Calculated properties

CdCoAl4O8 (space group F-43m), on the lattice of CoCuAl4O8
functional: r2SCAN+rVV10
maximum local spin moment: 2.516 Bohr magnetons

USn (space group #166)
functional: SOGGA
atomic volume: 22.2 Å³ per atom

VCrPt₆ (space group #187)
functional: DFT-r2SCAN
single-crystal elastic constant C44: 53.82 GPa
Poisson's ratio (Hill): 0.358
speed of sound (longitudinal, polycrystalline): 4.431 km s⁻¹
polycrystalline transverse sound velocity: 2.081 km s⁻¹
ΘD (elastic): 284.3 K

Ag₂InO₄ (space group #88)
functional: DFT-PBEsol
density of states within about 0.4 eV of the Fermi energy: 0.468 states/eV per atom

Ni₃C (space group #182)
functional: PBEsol+DMFT
max. long-lived d moment (PM state): 0.070 Bohr magnetons
largest equal-time local magnetic moment of any d shell: 1.055 Bohr magnetons
quasi-particle mass in units of the bare band mass: 1.373

InPbSb (space group #186)
functional: MACE-MPA-0 (machine-learned potential)
E_f: 0.02 eV per atom

FePbGe (space group Pbcm)
functional: MACE-MPA-0 (machine-learned potential)
B0: 53 GPa

SbS₂ (space group #12), -3% (001) biaxial strain
functional: r2SCAN+D3(BJ)
CBM effective mass: 0.35 m₀

LaY₂Co₂B₂O₃ (space group #139)
functional: DFT-r2SCAN
atomic volume: 12.6 Å³ per atom

PdSnSe3 (space group C2/m)
functional: vdW-DF
remark: doubtful: it includes the strain energy of another functional's geometry
E_f: -0.23 eV per atom

Co₂Ni₂GeSi (space group #99)
functional: DFT-PBEsol
density of states within about 0.2 eV of the Fermi energy: 1.177 states/eV per atom
spin polarisation of the electronic states near the Fermi level: -41.62 %
modulus of rigidity (Hill average): 49.77 GPa
E_Hill: 138.1 GPa
single-crystal elastic constant C11: 230.9 GPa
single-crystal elastic constant C12: 199.9 GPa

Ti₄RuPd (space group #123)
functional: AM05
remark: doubtful: it includes the strain energy of another functional's geometry
E_f: -0.49 eV per atom

Nb6Cr5Ni (space group Immm), -1.2% uniaxial strain along [001]
functional: MACE-MPA-0 (machine-learned potential)
E(ε) − E(0): 0.775 meV/atom
axial stress under uniaxial loading (tensile positive): -1.384 GPa

La2Pt2In (space group P4/mbm)
functional: SevenNet-0 (machine-learned potential)
remark: without LO-TO splitting
highest phonon wavenumber at q = 0 (without LO–TO splitting): 134 cm-1

TaRh₆Al₅ (space group #65)
functional: DFT-PBEsol
density of states within about 0.4 eV of the Fermi energy: 0.578 states/eV per atom

ZrSnSe₂Te₂ (space group #10), cell parameters taken from TiSnSe₂Te₂
functional: r2SCAN+D3(BJ)
theoretical band gap: 0.00 eV